Calculated properties

HCOO on Rh(111) in the presence of preadsorbed Cp (1.3 × 10¹⁴ cm⁻²) (1.57 nm² of surface per periodic cell) was studied in rev-vdW-DF2, where its d_min(O–Rh), adsorbate O to surface Rh equals 2.12 Å, its longest oxygen-carbon bond length in the adsorbate equals 1.27 Å and its C–H bond length in the adsorbate equals 1.11 Å.

Within DFT-r2SCAN, trigonal Si3N4 (P31c, #159) (α-Si3N4 prototype, [2-1-10] tension, other five stress components relaxed) is found to have a volumetric strain at a tensile strain of 1% of 0.5 %, a volumetric strain at a tensile strain of 2.5% of 1.3 %, a volumetric strain at a tensile strain of 5% of 2.6 %, a volumetric strain at a tensile strain of 7.5% of 3.9 %, a volumetric strain at a tensile strain of 10% of 5.1 % and a volumetric strain at a tensile strain of 12.5% of 6.4 %.

Within r2SCAN+rVV10, a neutral N atom on Si's site in biaxially strained H-covered Si(001)-(2×1), ε = +3.0% (cell cross-section 2.51 nm² parallel to the surface) (remark: includes a rearrangement of the surface) is found to have a mean N–host bond length ⟨d⟩ at a site in the outermost atomic layer of 2.01 Å, a mean bond length of N to its host neighbors in the third layer below a dimer row of 1.83 Å, a mean bond length of N to its host neighbors in the fourth layer, inter-row site of 1.86 Å and an average length of the N–host bonds in the fourth atomic layer, directly beneath a dimer row of 1.85 Å.

Within PBE0-D3(BJ)/SMD//B3LYP-D4, the aqueous cleavage of the Si-N bond of Si(CH3)(NH2)2-NHSiH3 (a cluster model of SiCN) by HO2⁻ (keeping its O-O bond) (3 further explicit waters, etchant at 1 mol/L, associative path) (remark: this method missed its lab check; the change with temperature is unreliable; ωB97M-V's Si-N barriers are far below those from measured etch rates) is found to have a log10 of the Eyring rate constant per bond (s⁻¹) at 80 °C and 1 M etchant of 1.5.

A surface Hf atom (bonded to 6 O, and to 2 F of the adsorbate; 1.6 Å below the adsorbate-free surface's top heavy atom) beside reacted F2 (split into 2 × F (on Hf)) on hydroxylated monoclinic HfO2(-111) slab carrying 2.3 terminal OH groups, 2.3 bridging OH groups and 2.3 H2O molecules per square nanometer of surface (surface coverage 0.76 nm⁻²) was studied in HSE06 ΔSCF on r2SCAN+rVV10 geometries (remark: its lab check passed, but had no case like this; its calibration, in a metal, may not carry over; other products may be lower; less sure for a transition metal in a compound), where its binding energy E_b of the hafnium 4f7/2 level with respect to the vacuum level of the surface without adsorbates (calibrated to one measured line) equals 21.14 eV.

Within ωB97M-V/SMD//B3LYP-D4, the second transition state in the aqueous oxidation of the Si-Si bond of SiH3-SiH3 (a cluster model of silicon) by HO2⁻ (2 further explicit waters, etchant at 1 mol/L, multistep oxidation; at this point: Si-O forms, Si-Si breaks and O-O breaks) is found to have a WBI(Si–Si_leaving) of 0.70, a central Si atomic charge (IAO) of 0.32 e, a partial charge on the leaving silicon from intrinsic atomic orbital analysis of 0.66 e and a Si-O WBO (bond being formed) of 0.19.

Within PBEsol ΔSCF on r2SCAN geometries, the C–Ge complex (C_Si–Ge_Si) in 4H-SiC (4H polytype, charge 0, on the Si site with 4 C at 1.89 to 1.90 Å and the Si site with 4 C at 1.88 to 1.89 Å, atom: C with 4 C at 1.65 to 1.68 Å, part of the defect) (remark: such values missed their lab check) is found to have a C 1s core-level binding energy shift relative to the average over C sites in the perfect crystal of 3.26 eV.

Within ωB97M-V/C-PCM//B3LYP-D4, the aqueous cleavage of the Ti-O bond of Ti(OSiH3)2(OH)-OSiH3 (a cluster model of a silicate of Ti) by H3PO4 (3 further explicit waters, etchant at 1 mol/L, a path on which the metal first binds the new group) (remark: this method missed its lab check; includes the metal's uptake of water; the metal may hold too few waters; forms with a further bridge, which can be much lower, were left out) is found to have a free energy of the pre-reaction complex with respect to the isolated reactants at 25 °C of -4.3 kJ mol⁻¹, a relative Gibbs energy of TS1 (Ti-O formation, 25 °C, separated reactants taken as zero) of 28.6 kJ mol⁻¹, a ΔG for forming the first intermediate, with the bond unbroken and a new non-water ligand on the metal, from the separate reactants at 25 °C of -32.2 kJ mol⁻¹, a ΔG(separated reactants → Int2) at 25 °C, with the bond still intact and a new ligand other than water on the metal of -15.2 kJ mol⁻¹ and a free energy of the product complex with respect to the isolated reactants at 25 °C of -7.1 kJ mol⁻¹.

An O atom (bonded to H and C) of intact adsorbed acetic acid on bare Si(111), with adatoms and rest atoms (2×2) (coverage 0.65 per nm²) was studied in PBEsol ΔSCF on r2SCAN+rVV10 geometries (remark: not checked against measurements; the real surface's full reconstruction is left out; at best metastable, as a reacted form is lower; a bond of the surface opens), where its change in oxygen 1s binding energy from that of oxygen bonded to hydrogen and carbon in AcOH vapor equals -2.45 eV.

A K-on-Ga substitution (K_Ga) in beta-Ga2O3 (C2/m, #12) (charge +1, spin 3/2, on the Ga site with 4 O at a mean 1.84 Å, about C1 symmetry, nucleus: O with 2 Ga at 1.86 to 1.88 Å and 1 K at 2.31 Å, 3.84 Å from the atom with the most spin) was studied in DD-PBE0 on HSE06 geometries (remark: a lower, rearranged state exists; the sign means little, as η is near 1), where its eQV_zz/h at the ¹⁷O nucleus equals 11.1 MHz.

Ca on La's site next to interstitial H in rhombohedral LaAlO3 (R-3c) (charge 0, C1 symmetry, atom: the defect's H, with 1 O, 1 Ca and 1 La as neighbours) was studied in DFT-r2SCAN, where its H···A distance (A = nearest acceptor faced by O–H, here O) equals 1.69 Å, its R(O···O) to the nearest acceptor faced by the O–H group equals 2.54 Å and its O-H···O angle to the nearest acceptor that the O-H bond points toward equals 141 deg.

The 15 O atoms (those within 4 Å of the defect) at an O vacancy holding two H (charge 0; as two H on metals; the missing O was bonded to 1 Ga and 3 Zn; nearest metals Zn at 2.0 Å, Ga at 2.2 Å, Zn at 2.3 Å, Zn at 2.3 Å and Ga at 3.3 Å) in amorphous ternary oxide containing gallium and zinc in a mole ratio of 1 to 2 was studied in DFT-r2SCAN (remark: not checked against measurements; a learned potential made the glass), where its mean initial-state ΔE_B(O 1s) relative to the same atoms with no defect equals -0.01 eV.

Within rev-vdW-DF2, an ordered monolayer of the phosphonic acid C10H6F17O3P (R-PO(OH)2 → RPO3H* + H*, R = 1H,1H,2H,2H-perfluorodecyl, H* on a surface anion) on bare tetragonal SrTiO3(001), TiO2-ended (Γ = 2.2 molecules nm⁻², 2/cell) (remark: this kind of calculation missed its lab check; such tilts were far too large) is found to have a tail tilt ⟨θ⟩ from the surface normal of 52.5 deg.

An O atom (bonded to 2 Ga and 2 Zn; 2.70 Å from the defect) at an O vacancy holding two H (charge 0; as two H on metals; the missing O was bonded to 2 Ga and 1 Zn; nearest metals Ga at 1.7 Å, Ga at 1.9 Å, Zn at 2.0 Å, Zn at 3.0 Å and Ga at 3.1 Å) in amorphous Ga-Zn oxide (Ga:Zn = 2:1) was studied in DFT-r2SCAN (remark: such values missed their lab check; a learned potential made the glass), where its ¹⁷O quadrupolar coupling constant C_Q equals -4.17 MHz and its asymmetry η_Q of the quadrupole coupling tensor equals 0.49.

the gas-phase reaction In(NH2)F2 + NH3 → In(NH2)2F + HF was studied in collision-limit rate theory on PBE0-D3(BJ)//ωB97X-D3(BJ) (remark: the same calculation in ωB97M-V missed its lab check on rates; no saddle was found, and the real rate may be far lower; the pair may be trapped as a complex), where its log10 of an upper limit on the rate constant (cm³ molecule⁻¹ s⁻¹) at 100 °C in the high-pressure limit equals -15.1, its log10 of an upper limit on the rate constant (cm³ molecule⁻¹ s⁻¹) at 200 °C in the high-pressure limit equals -13.9, its log10 of an upper limit on the rate constant (cm³ molecule⁻¹ s⁻¹) at 300 °C in the high-pressure limit equals -13.0 and its log10 of an upper limit on the rate constant (cm³ molecule⁻¹ s⁻¹) at 400 °C in the high-pressure limit equals -12.4.

gaseous W((CH3)3CNH)((CH3)3CN)(N(CH3)2)2(NH2NH) was studied in ωB97X-D3(BJ), where its net dipole moment equals 1.09 D.

The reaction Ti(NMe2)3* → Ti(NMe2)2* + NMe2* (further dissociation; following Ti(NMe2)4 → Ti(NMe2)3* + NMe2*; the grafted Ti is bonded to three Al of the surface) on pristine Al(111) surface (cell cross-section 1.10 nm² parallel to the surface) was studied in r2SCAN+rVV10 (remark: a structure isn't fully relaxed), where its zero-point energy correction to the activation energy equals 0.00 eV and its zero-point energy correction to the reaction energy equals 0.00 eV.

Within G0W0@ωB97X-D3(BJ)//ωB97X-D3(BJ), gaseous AlMe2(NH3) (name: amminedimethylaluminium) (remark: not checked against measurements) is found to have an ionization energy of occupied level 7, counted from the highest, degenerate levels grouped of 13.3 eV, an ionization energy of occupied level 8, counted from the highest, degenerate levels grouped of 14.8 eV, an ionization energy of occupied level 9, counted from the highest, degenerate levels grouped of 18.6 eV, an ionization energy of occupied level 10, counted from the highest, degenerate levels grouped of 21.2 eV and an ionization energy of occupied level 11, counted from the highest, degenerate levels grouped of 29.7 eV.

Within LAK with a full core hole on r2SCAN geometries, an O atom (neighbours Ga at 1.98 Å (which has 5 O), Zn at 2.02 Å (6 O), In at 2.22 Å (5 O), In at 2.30 Å (6 O)) in amorphous In-Ga-Zn-O (In:Ga:Zn = 2:1:3) (defect-free, melt-quenched sample 3, broadened by 1 eV, energy scale aligned to the experimental peak of ZnO) (remark: not checked against measurements; a learned potential made the glass) is found to have an O K-edge absorption intensity at the top of peak 1 of 3 (as a cross section) of 0.83 Mb, a cross section at the 2nd of 3 maxima in the O K-edge NEXAFS of 0.99 Mb and a maximum cross-section of the 3rd of 3 peaks in the O K-edge absorption spectrum of 0.68 Mb.

An unsupported (111) film with a thickness of 1.91 nm, made of cubic TaN (Fm-3m, #225) (15 atomic layers, symmetric Ta termination) was studied in PBEsol on rescaled r2SCAN geometries (remark: this method missed its lab check on elements' work functions), where its work function equals 5.03 eV.

polar orthorhombic (Pca21) HfO2 with Ag on 6.25% of the cation sites and compensating vacancies on 4.69% of the O sites (stress-free, one Hf30Ag2O61 SQS, monodomain, 1 = long axis, 3 = polarization direction with fluorite as the nonpolar reference) was studied in DFT-PBEsol (remark: not checked against measurements), where its thin-film piezoelectric coefficient d33,f along c, substrate-clamped equals -1.91 pm/V.

Within rev-vdW-DF2, an ordered monolayer of the carboxylic acid C12H24O2 (R-COOH → RCOO* + ½ H2, R = undecyl) on bare Ag(111) (5.56 molecules per nm², 2 per cell) is found to have a count of tail torsion angles in the gauche state of 0 per cell, an average number of bonds between adsorbate and surface, N_b of 2.5 per molecule and a mean bond length between adsorbate O and surface Ag of 2.32 Å.

Solute Ge atoms in trigonal V2N (P-31m, #162) (chemical potentials bounded by the elemental phases or spontaneous vacancy formation, competing compounds not considered) was studied in PBEsol on r2SCAN geometries (remark: not checked against measurements), where its Q_int (equilibrium, V-rich, from the most stable site) equals 3.39 eV and its Q_int (equilibrium, N-rich, from the most stable site) equals 4.95 eV.

Vacancy-mediated Sn diffusion in cubic HfC (Fm-3m, #225) (occupying the Hf lattice site, associated with a missing Hf atom) was studied in DFT-r2SCAN (remark: this method missed its lab check; a lower resting form isn't counted; a lower path may be missing), where its activation energy of diffusion at a fixed vacancy concentration equals 4.18 eV.